DFT results

Compound; Symmetry; Case; Functional; Remark; Lattice thermal conductivity at 200 K [W/(m K)]; Lattice thermal conductivity at 400 K [W/(m K)]; Lattice thermal conductivity at 600 K [W/(m K)]
4H-carborundum; -; substitutional Mg impurity at the C site, 4H phase, quasicubic C site, +2 charge state, spin moment 2 μ_B, Mg displaced from the lattice site, without scattering by free carriers, defect density 1e20 cm⁻³, direction-averaged; PBEsol (partly with r²SCAN force constants) + T-matrix and Boltzmann transport; "the same calculation in r2SCAN missed its lab check on dopants that give free carriers; the defect's scattering is probably a little low; leaves out scattering by the defect's spin or reorientation; may not be converged in the phonon mesh; from a small supercell, whose images affect the defect strongly"; 218; 108; 78.1
zinc-blende InP; F-43m; Sn on P's site, charge -1, no free-carrier scattering, 1e20 defects/cm³; PBEsol (partly with r²SCAN force constants) + T-matrix and Boltzmann transport; "the same calculation in r2SCAN missed its lab check on dopants that give free carriers; the defect's scattering is probably a little low"; 29.9; 16.2; 10.9
beta-trisilicon tetranitride; -; substitutional As impurity at the N site, 6h position of the nitrogen sublattice, defect charge +2, arsenic moved off the lattice site as in a vacancy-interstitial complex, 1×10^20 defects per cm³, scattering by free carriers omitted, mean over crystal directions; HSE06 (partly with r²SCAN force constants) + T-matrix and Boltzmann transport; "the same calculation in r2SCAN missed its lab check on dopants that give free carriers; the defect's scattering is probably a little low; this method makes the pure crystal's conductivity far too high"; 81.2; 49.5; 37.7
zinc blende Ge₀.₅Si₀.₅; F4̄3m, #216; substitutional Fe impurity at the Ge site, ordered cell, 1 × 10²⁰ defects per cm³, each with charge -1 and 1 unpaired spin, no phonon scattering by free carriers; PBEsol (partly with r²SCAN force constants) + T-matrix and Boltzmann transport; "the same calculation in r2SCAN missed its lab check on dopants that give free carriers; leaves out scattering by the defect's spin or reorientation; rough, as its electronic state depends on the k-points; the real, disordered material conducts heat much less well"; 40.0; 26.1; 20.0
corundum-type gallium sesquioxide; -; substitutional P impurity at the Ga site, charge state +2, free-carrier scattering neglected, defect concentration 1 × 10²⁰ cm⁻³, directionally averaged; r²SCAN + T-matrix and Boltzmann transport; "this method missed its lab check on dopants that give free carriers; the defect's scattering is probably a little low"; 24.4; 11.0; 7.25
aluminium nitride (AlN); -; substitutional Sc impurity at the Al site, uncharged defects at 1E20/cm3, mean over crystal directions; PBEsol (partly with r²SCAN force constants) + T-matrix and Boltzmann transport; the same calculation in r2SCAN missed its lab check; 290; 138; 92.0
alpha-aluminum(III) oxide; R3̄c, #167; C interstitial, charge state +4, free-carrier scattering neglected, defect concentration 1 × 10²⁰ cm⁻³, directionally averaged; HSE06 (partly with r²SCAN force constants) + T-matrix and Boltzmann transport; "the same calculation in r2SCAN missed its lab check on dopants that give free carriers; the defect's scattering is probably a little low"; 46.6; 20.5; 14.1
gallium monoarsenide (GaAs); -; H interstitial, 1×10²⁰ cm⁻³ of defects in the +1 charge state, neglecting phonon-carrier scattering; r²SCAN + T-matrix and Boltzmann transport; "this method missed its lab check on dopants that give free carriers; the defect's scattering is probably a little low; rough, as an atom is too loosely held to be harmonic"; 38.2; 21.2; 14.5
gallium mononitride (GaN); -; substitutional As impurity at the Ga site, charge state +2, free-carrier scattering neglected, defect concentration 1 × 10²⁰ cm⁻³, directionally averaged; r²SCAN + T-matrix and Boltzmann transport; "this method missed its lab check on dopants that give free carriers; the defect's scattering is probably a little low"; 291; 130; 85.8
elemental silicon (Si); -; Cr interstitial, defect charge +1, spin moment 5 μ_B, concentration 1·10²⁰ cm⁻³, neglecting scattering by free electrons and holes; r²SCAN + T-matrix and Boltzmann transport; "this method missed its lab check on dopants that give free carriers; leaves out scattering by the defect's spin or reorientation"; 131; 66.8; 46.2
ZnInGaO4; R3m; Li on In's site, ordered model, charge -2, no free-carrier scattering, 1e20 defects/cm³, averaged over directions; r²SCAN + T-matrix and Boltzmann transport; "this method missed its lab check on dopants that give free carriers; the defect's scattering is probably a little low; the real, disordered material conducts heat much less well; rough, as an atom is too loosely held to be harmonic"; 30.4; 14.4; 9.60
aluminium arsenide (AlAs); -; substitutional Sb impurity at the Al site, 1×10²⁰ cm⁻³ of defects in the +2 charge state, neglecting phonon-carrier scattering; HSE06 (partly with r²SCAN force constants) + T-matrix and Boltzmann transport; "the same calculation in r2SCAN missed its lab check on dopants that give free carriers; the defect's scattering is probably a little low; from a small supercell, whose images affect the defect strongly"; 48.8; 29.3; 21.5